Simulation summary

HSE06@PBE predicts that ordered Sn0.5Ge0.5S0.5Te0.5 (R3m, rhombohedral) has a calculated bandgap energy of 0.27 eV.

PBEsol predicts that a (001) slab of Ni3Al4 (C2/m, monoclinic) (film 13.7 angstroms in thickness) (remark: doubtful: it includes the strain energy of another functional's geometry) has a surface energy of 1.74 J/m2.